Calculated properties

MACE-MPA-0 (machine-learned potential) predicts that NbPd3Ge2 (#194) has a GH of 28.93 GPa, a VRH Young's modulus of 81.88 GPa, an elastic constant C11 of 217.0 GPa, an elastic constant C12 of 186.2 GPa, an elastic constant C13 of 106.4 GPa and an elastic constant C33 of 228.3 GPa.